Computed values

PBEsol on r2SCAN+rVV10 geometries run on a free-standing (211) film of 5 cation layers cut from antipolar orthorhombic (Pbca) HfO2, indexed on a 10.0 × 5.2 × 5.0 Å cell, in-plane lattice relaxed, with areas as cut, bare (remark: not checked against measurements) finished: E_surf (mean of both faces) = 1.25 J/m^2, ΔE vs. bulk monoclinic (P21/c) = 391.9 meV per cation, energy of the uncleaved crystal above the bulk monoclinic phase (space group P21/c) = 42.3 meV per cation, magnitude of the vacuum-level step across the film = 0.00 eV
harmonic transition-state theory on rev-vdW-DF2 run on reaction CoCp(CO)* → Co(CO)* + (Cp)* on Co/Si-terminated CoSi(100) (remark: this method missed its lab check on barriers) finished: log₁₀ of the forward rate constant k_f (s⁻¹) at 200 °C = 0.5, log₁₀ of the forward rate constant k_f (s⁻¹) at 300 °C = 2.8, log₁₀ of the forward rate constant k_f (s⁻¹) at 400 °C = 4.5, log10(k_rev/s⁻¹) at 300 °C, per site at unit coverages = 9.9
harmonic transition-state theory on optB88-vdW//rev-vdW-DF2 run on decomposition of adsorbed cyclo[CH2CH2CHCHCH] to adsorbed cyclopentadiene and an adsorbed hydrogen atom on the Al/Sc-terminated (111) face of Al3Sc (remark: the same calculation in rev-vdW-DF2 missed its lab check on barriers) finished: log₁₀ of the forward rate constant k_f (s⁻¹) at 200 °C = 9.2, log₁₀ of the forward rate constant k_f (s⁻¹) at 300 °C = 9.7, log₁₀ of the forward rate constant k_f (s⁻¹) at 400 °C = 10.1, log10(k_rev/s⁻¹) at 300 °C, per site at unit coverages = 7.5
HSE06 on r2SCAN+rVV10 geometries run on antipolar Pbca HfO2 with cation-site fractions of 12.5% V and 3.12% compensating vacancies, stress-free, one quasi-random Hf27V4O64 cell (remark: not checked against measurements) finished: energy of the highest filled state with respect to the polar Pca2_1 phase's, with the anions as the alignment reference = 0.07 eV, conduction band edge relative to that of the polar Pca21 phase, with levels aligned at the anions = -0.42 eV
transition-state theory on optB88-vdW//r2SCAN+rVV10 run on a-Si3N4 with 4.3 NH2/nm² and 4.3 NH/nm², reaction Ru(tmm)(CO)3 → Ru(tmm)(CO)2* + CO (Ru(tmm)(CO)3 = tricarbonyl(trimethylenemethane)ruthenium) at a full inhibitor layer of trichloro(propyl)silane (bound by Si(nPr)Cl3 + H* → SiC3H7Cl2* + HCl; 2.6 per nm²), less one molecule per cell,, 1.16 nm² cell, gas at 10 Pa (remark: not checked against measurements; an unconfirmed saddle; its edge-sharing tetrahedra may be unusually reactive; one patch of a glass that a learned potential made; the slab has a lower form; with estimated vibrations) finished: Arrhenius parameter E_a for the rate constant from the adsorbed state at 250 °C = 1.91 eV, log10 of the forward rate constant from the adsorbed state (s⁻¹) at 250 °C = -4.9, log k_b (base 10, backward reaction, s⁻¹) at 250 °C = 11.2, lg of the reactive collision probability at the surface at 250 °C = -17.2
r2SCAN + a Boltzmann size-effect model run on cubic SnP, (110) top surface, current along [1-10], single crystal with fully diffuse surfaces (remark: not checked against measurements; its bulk resistivity comes from a calculation that missed its lab check) finished: square-wire resistivity at 295 K and 5 nm linewidth = 28.6 micro-ohm cm, square-wire resistivity at 295 K and 10 nm linewidth = 18.6 micro-ohm cm, square-wire resistivity at 295 K and 20 nm linewidth = 13.6 micro-ohm cm
PBEsol + Boltzmann transport with a constant mean free path run on hafnium molybdenum germanide (HfMoGe) (Pnma), r2SCAN structure, axes b < a < c (remark: the same calculation in r2SCAN missed its lab check) finished: Hall carrier concentration n_H at 295 K (from the magnitude of the mean R_H) = 2.02 ×10²² cm⁻³, Hall mobility at 295 K divided by the mean free path in nm = 1.44 cm²/Vs
PBE0-D3(BJ)/SMD//B3LYP-D4 run on aqueous cleavage of the Ga-O bond of Ga(OH)2(H2O)-OSn(OH)3 (a cluster model of an oxide of In, Ga, Zn or Sn, such as IGZO or ITO) by acid hydrolysis with H3O⁺, 3 further explicit waters, etchant at 1 mol/L, hydrolysis (remark: this method missed its lab check; the metal has fewer neighbors than in many solids, so may react far more easily than its film; the metal may hold too few waters; ωB97M-V's barriers on metals are below measured ones; forms with a further bridge, which can be much lower, were left out) finished: activation free energy at 25 °C (largest rise from the reactants or any earlier minimum) = 39.6 kJ mol⁻¹, common logarithm of the transition-state theory (TST) rate per bond per second in 1 molar etchant at 25 °C = 5.8
B3LYP-D4/C-PCM run on Si–Si bond scission in SiH(SiH3)2-SiH3 (Si cluster model) by aqueous HF in the presence of HCl, 3 further explicit waters, etchant at 1 mol/L, its parts already together, direct path with no adduct (remark: this method missed its lab check) finished: free energy difference at 25 °C between the two points that fix the ωB97M-V barrier (upper minus lower) = 148.3 kJ mol⁻¹
HISS + one-dimensional multiphonon theory with HSE06 coupling run on alpha-quartz SiO2, point defect V_O, net spin 0 μB at charge 0 and 1 μB at charge -1 (remark: the same atoms are lower as another defect; such values missed their lab check badly, and real capture can be far faster) finished: direct multiphonon electron capture cross-section at 300 K, charge state 0 = 4.8e-21 cm²
r2SCAN on HSE06 geometries run on rutile (TiO2), point defect Ga_Ti, charge 0, spin 1/2, about C1 symmetry, nucleus: Ga with 6 O at 1.93 to 2.04 Å, part of the defect, 2.04 Å from the atom with the most spin finished: e²qQ/h for ⁶⁹Ga = -8.08 MHz, Voronoi atomic spin population ρ = -0.007 electrons
harmonic transition-state theory on optB88-vdW//rev-vdW-DF2 run on elementary step TiCl4* + H* ⟶ TiCl3* + HCl* on Al-terminated γ-phase TiAl(110) (remark: the same calculation in rev-vdW-DF2 missed its lab check on barriers) finished: log10 of the forward rate constant in s⁻¹ at 200 °C, per site at unit coverages = -9.8, log10 of the forward rate constant in s⁻¹ at 300 °C, per site at unit coverages = -5.5, log10 of the forward rate constant in s⁻¹ at 400 °C, per site at unit coverages = -2.6, log10(k_rev/s⁻¹) at 300 °C, per site at unit coverages = 11.0
PBEsol ΔSCF on HSE06 geometries run on amorphous ZrO2 film on amorphous Al2O3, mean line of the regular O atoms inside the amorphous ZrO2 in a stack (remark: one small model of the interface) finished: O 1s peak position (binding energy, amorphous ZrO2 VBM at zero, calibrated to one experimental peak) = 528.38 eV
ωB97M-V//r2SCAN+rVV10 run on hydroxylated m-ZrO2(-111) slab carrying 4.5 bridging OH per nm², inhibitor layer of trimethoxy(propyl)silane (bound by Si(nPr)(OMe)3 + H* → SiC5H13O2* + CH4O), 1.33 nm² cell (remark: r2SCAN+rVV10 missed its lab check on layers' densities and losses; sensitive to the site) finished: ΔE per molecule added, θ = 0 → 0.8 nm⁻² = -1.89 eV, ΔE per molecule added, θ = 0.8 → 1.5 nm⁻² = -1.98 eV, ΔE per molecule added, θ = 1.5 → 2.3 nm⁻² = -2.01 eV, ΔE per molecule added, θ = 2.3 → 3 nm⁻² = 0.22 eV
r²SCAN run on gallium arsenide (GaAs), point defect Ir_i, net spin 1 μB at charge 0 and 0 μB at charge -1 (remark: such energies were too low in their lab check) finished: optical ionization energy (vertical) for electron detrapping from charge -1 = 0.30 eV, vertical luminescence energy for valence-band hole capture, initial defect charge -1 = 0.66 eV
r2SCAN ΔSCF on r2SCAN+rVV10 geometries run on hydroxylated wurtzite ZnO(0001), with 5.6 bridging OH per nm², surface O atom (bonded to Zn, and to Mo of the adsorbate; accepting an H bond from O; 0.6 Å above the adsorbate-free surface's top heavy atom) beside intact adsorbed MoO2Cl2, coverage 0.92 per nm² (remark: its lab check passed, but had no case like this; the slab has an unscreened polarization field; partly dissociated, with a bond stretched by over 18%; the slab's own field lowers the top's lines by roughly 0.2 eV against the substrate's; a bond of the surface opens) finished: O 1s binding energy (referenced to the vacuum level of the adsorbate-free surface, calibrated to one measured line) = 533.95 eV, O 1s chemical shift referenced to the substrate's own O 1s line = 0.67 eV, O 1s core-level shift excluding final-state screening, relative to the same line of the substrate = 0.69 eV
B2GP-PLYP-D3(BJ)//ωB97X-D3(BJ) run on gas-phase dissociative ionization e⁻ + PbMe4 → PbMe3 + CH3⁺ + 2 e⁻ (remark: not checked against measurements) finished: thermochemical threshold at 0 K = 12.16 eV
r2SCAN+rVV10//rev-vdW-DF2 run on conversion of surface-bound MoCl4 and AlH2 into surface-bound AlH2Cl and MoCl3 on Mo(110) (remark: this method puts whole depositions too far uphill) finished: ΔE_r (each adsorbed species calculated separately) = 0.45 eV
r²SCAN run on interstitial O in a stack of amorphous Al2O3 sandwiched between Mo(110) electrodes, with an excess of 6.2 O per nm², 1.1 Å from the electrode's outer plane at interface 2, 8.9×10¹³ per cm² (remark: one site in one model) finished: ΔN_Bader of the electrode due to the defect (positive for electrons gained) = -1.06, closest-neighbor bond length of the O atom, to Al = 1.86 Å, Bader charge on O = -1.34 e
r²SCAN run on InAs:Al (F-43m, [Al] = 1.1×10²¹ cm⁻³, 6.25% of the In sublattice), periodic array of neutral dopants, at the undoped r2SCAN+rVV10 lattice, no spin-orbit coupling (remark: not checked against measurements) finished: M_rms·V_cell for dopant scattering of electrons (q = 1.03 Å⁻¹, states 1.19 eV from E_c) = 16 eV Å³
r2SCAN+rVV10 run on t-Hf0.5Zr0.5O2 (112) slab in vacuum (P42/nmc, 7 cation layers), indexed on a 3.6 × 3.6 × 5.2 Å cell, Hf and Zr in alternate planes, bare (remark: not checked against measurements; the film left that phase as it relaxed, and what it became depends on the search) finished: effective CN in cation plane 1, numbered from the surface inward and averaged over both faces = 5.2, effective CN in cation plane 2, numbered from the surface inward and averaged over both faces = 5.8, effective CN in cation plane 3, numbered from the surface inward and averaged over both faces = 6.6, effective CN in cation plane 4, numbered from the surface inward and averaged over both faces = 6.2
PBE0-D3(BJ)/SMD//B3LYP-D4 run on the aqueous cleavage of the Si-N bond of Si(NH2)2F-NHSiH3 (a cluster model of silicon nitride) by HF, 1 further explicit water, etchant at 1 mol/L, associative path (remark: this method missed its lab check) finished: free energy of the pre-reaction complex with respect to the isolated reactants at 25 °C = 12.9 kJ mol⁻¹, ΔG_TS1 relative to the sum of the isolated reactants (Si–F bond making, T = 25 °C) = 32.0 kJ mol⁻¹, Gibbs free energy of the first intermediate (adduct) relative to the separated reactants at 25 °C = -52.8 kJ mol⁻¹, TS2 free energy vs. free reactants (2 H transfers, 25 °C) = 21.7 kJ mol⁻¹, ΔG(separated reactants → adduct Int2) at 25 °C = -16.0 kJ mol⁻¹, G_rel of the 3rd TS (Si-N bond-breaking step, T = 25 °C, zero at isolated reactants) = -13.8 kJ mol⁻¹
r2SCAN-D4//ωB97X-D3(BJ) run on gas-phase dissociative ionization e⁻ + GeMe3(OCH2CF3) → GeMe3⁺ + OCH2CF3 + 2 e⁻ (remark: not checked against measurements) finished: thermochemical threshold at 0 K = 10.29 eV
rev-vdW-DF2//r2SCAN+rVV10 run on Pd(111) + 7.6 H/nm² (adsorbed on the bare surface), 0.79 nm² cell (remark: its electronic state is in doubt; r2SCAN+rVV10 missed its lab check on level shifts; r2SCAN+rVV10's magnetism here may be an artefact) finished: work function = 5.59 eV, change in surface work function compared with the surface before modification = 0.09 eV